Calculated properties

| Compound | Space group | Method | Conduction-band effective mass parallel to the ab plane [m0] |
|---|---|---|---|
| Na2BaU2S7 | I4/mmm | r²SCAN+rVV10 | 5.2 |